{"compound": "Nb3WMo6(1 0 0)", "space_group": "P2_1/m", "system": "15.0 Å thick film", "method": "DFT-HSE06", "density of states within about 0.2 eV of the Fermi energy [states/eV per atom]": 0.506}
{"compound": "Pd3AuBi6Sb2", "space_group": "R-3", "system": "Hg substituting for Au, 1 in 4", "method": "r2SCAN+SOC", "density of states within about 0.4 eV of the Fermi energy [states/eV per atom]": 0.418}
{"compound": "BaTiNiAs2", "space_group": "I-4m2", "system": "(100) surface, 8.0 Å film", "method": "DFT-PBEsol", "net magnetization [Bohr magnetons per atom]": 0.07}
{"compound": "MgCd2O3", "space_group": "Cmc2_1", "method": "r2SCAN+D3(BJ)", "V/N [A^3/atom]": 14.4}
{"compound": "La2Zn2SiGe", "space_group": "C2221", "method": "MACE-MPA-0 (machine-learned potential)", "compression modulus [GPa]": 68}
{"compound": "Co8Pt3(1 0 0)", "space_group": "C2/m", "system": "11.7 Å thick film", "method": "vdW-DF2", "remark": "doubtful: it includes the strain energy of another functional's geometry", "surface energy σ [J/m2]": 1.81}
{"compound": "KMnSbI6", "space_group": "P312", "method": "DFT (LDA)", "largest atomic spin magnetic moment [μ_B]": 4.671}
{"compound": "Ti2NbRh3(1 1 0)", "space_group": "P4/mmm", "system": "4.1 Å thick film", "method": "DFT-r2SCAN", "surface energy σ [J/m2]": 2.13}
{"compound": "Cu2In2Sb", "space_group": "C2/m", "system": "(100) surface, 4.3 Å film", "method": "DFT-r2SCAN", "remark": "doubtful: it includes the strain energy of another functional's geometry", "surface energy σ [J/m2]": 0.58}
{"compound": "MnVP2O8F2", "space_group": "P-1", "system": "neutral P vacancy, 28-atom cell", "method": "r2SCAN+rVV10", "remark": "doubtful", "total spin moment ms of the cell [μ_B]": 3, "largest atomic spin magnetic moment [μ_B]": 2.185}
{"compound": "MgSc2CSn", "space_group": "P2/m", "method": "DFT-r2SCAN", "a-axis lattice constant [Å]": 4.373, "cell length b [Å]": 4.547, "unit-cell edge length c [Å]": 4.546}
{"compound": "BaMg6Ag4", "space_group": "P-6m2", "method": "MGGAC", "density of states within about 0.4 eV of the Fermi energy [states/eV per atom]": 0.521}